Simulation summary

With DFT-PBEsol, we obtain for ordered TiPtGe$_{0.5}$Sn$_{0.5}$ (R3m) (remark: without LO-TO splitting) a maximum zone-center phonon frequency (no LO-TO splitting) of 291 cm-1.

With DFT-PBEsol, we obtain for ScZn$_{3}$InO$_{6}$ (R3m) (remark: without LO-TO splitting) a maximum zone-center phonon frequency (no LO-TO splitting) of 727 cm-1.

Calculations on BaNi$_{2}$P$_{2}$ (I4/mmm) (at 4.5 GPa) with optPBE-vdW (remark: without LO-TO splitting) yield a maximum zone-center phonon frequency (no LO-TO splitting) of 334 cm-1.

With MACE-MPA-0 (machine-learned potential), we obtain for β1-trinickel silicide (+2.25% shear strain between [110] and [001]) (remark: without LO-TO splitting) a maximum zone-center phonon frequency (no LO-TO splitting) of 304 cm-1.